Compound  Space group  System  Functional  Remark  Result
H2O adsorbed on GaAs(100)-(2×2), ending in As dimers with one H each  -  coverage 0.78 per nm², intact  rev-vdW-DF2//r2SCAN+rVV10  not checked against measurements  adsorption energy (negative if bound) -0.28 eV
gas-phase dissociative electron attachment e⁻ + MePO3H2 → CH3P(O)OH⁻ + OH  -  parent molecule: methylphosphonic acid  PBE0-D3(BJ)//ωB97X-D3(BJ)  not checked against measurements  thermochemical reaction threshold ΔE(0 K) 3.28 eV
aqueous species CuF2⁻  -  linear, singlet  ωB97M-V/SMD//B3LYP-D4 with no outer waters  -  Cu IAO atomic charge 0.73 e; mean IAO ligand charge ⟨q(F)⟩ -0.86 e
HI* + O* → OH* + I* on an Al-terminated Al3Ti(110) slab  -  -  harmonic transition-state theory on optB88-vdW//rev-vdW-DF2  the same calculation in rev-vdW-DF2 missed its lab check on barriers  base-10 logarithm of the per-site forward rate constant in s⁻¹ at 200 °C and unit coverages 12.9; base-10 logarithm of the per-site forward rate constant in s⁻¹ at 300 °C and unit coverages 12.8; base-10 logarithm of the per-site forward rate constant in s⁻¹ at 400 °C and unit coverages 12.8; log10 of the reverse rate coefficient in s⁻¹ per surface site at 300 °C, for unit coverages of the reacting species 8.8
hydrogenated amorphous silicon carbide (SiC:H) with 42% H (modelled as Si40C44H60)  -  one CO molecule  transition-state theory on r2SCAN+rVV10  not checked against measurements; the glass is a bond-switching model; for the intact gas, which may also react with the glass; uncertain by an order of magnitude or more; a real film may be far more permeable; in some cells a lower path may be missing  log10 of the permeation coefficient in mol/(m·s·Pa) (low-pressure limit, 25 °C, median of 5 cells) -45.9; log10 of the permeation coefficient in mol/(m·s·Pa) (low-pressure limit, 200 °C, median of 5 cells) -34.7; log10 of the permeation coefficient in mol/(m·s·Pa) (low-pressure limit, 400 °C, median of 5 cells) -29.0
amorphous SiO2 with 4.1 OH per nm²  -  Mo(CO)6 adsorbed, 1.45 nm² cell  r2SCAN+rVV10  one patch of a glass that a learned potential made; the slab has a lower form  change in surface dipole moment per simulation cell upon adsorption (positive when its positive end faces outward) -0.07 e Å; shift in the adsorption energy due to zero-point vibrations 0.04 eV; adsorption entropy ΔS_ads at 250 °C and 1 bar, harmonic approximation -185 J/(mol K)
amorphous InGaZnO4  -  In atom (neighbours O at 2.09, 2.11, 2.11, 2.20 and 2.39 Å; nearest metal Zn at 3.28 Å; 2.47 Å from the defect) at an O vacancy holding one H (charge 0; as H on metal; the missing O was bonded to 3 In and 1 Ga; nearest metals Ga at 1.7 Å, In at 2.0 Å, In at 2.3 Å, In at 2.5 Å and Ga at 3.4 Å)  LAK on r2SCAN geometries  a learned potential made the glass; this form is never the stable one in HSE06  local s spin magnetization inside the PAW sphere 0.006 electrons; on-site p spin magnetisation within the PAW radius 0.002 electrons; d-orbital spin population in the atom's PAW sphere 0.000 electrons
CuAl  C2/m  off-center Cl on Cu's site, the 4i Cu site whose nearest neighbor is Al at 2.49 Å, cell with β = 125°  RPBE + defect scattering theory  not checked against measurements; a host atom left its site as it relaxed  direction-averaged residual resistivity per atomic percent in the dilute limit 20.0 μΩ cm per at.%